DFT results

formula; system; functional; remark; net Rh growth per cycle (100 °C) [atoms/nm²]; net Rh growth per cycle (200 °C) [atoms/nm²]; net Rh growth per cycle (300 °C) [atoms/nm²]; net Rh growth per cycle (400 °C) [atoms/nm²]
two-step thermal ALD of Rh on Rh(211), with a [RhCl(CO)₂]2 dose followed by a B₂H₆ dose; doses: 10 Pa for 2 s then 100 Pa for 10 s, with 5 s purges; a mean-field microkinetic model on optB88-vdW//rev-vdW-DF2 (worse than guessing on published processes); "this model missed its lab check; every site acts as a step edge in the model; the model has no sink for the precursor's carbon, so any that stays limits growth; saturation is unsure, as dense layers rebuild the surface; unlimited, CVD-like growth from an endless supply of gas"; 62; 72; 240; 5900